Calculated properties

According to PBEsol, a substitutional rhenium atom in Nb (remark: this method makes the host too soft in shear; a doubtful electronic state; this method missed its lab check) has a rate of change of formation energy with (110) in-plane biaxial tensile strain of 22 meV/% and a ∂E_form/∂ε for [100] uniaxial loading with free lateral relaxation, tensile strain positive of 14 meV/%.